crystal, system, functional, shortest P-Co bond length between adsorbate and surface [angstrom]
"PH3 adsorbed on Co(0001), with a full layer of H in fcc hollows", "coverage 1.19 per nm², intact", rev-vdW-DF2, 2.21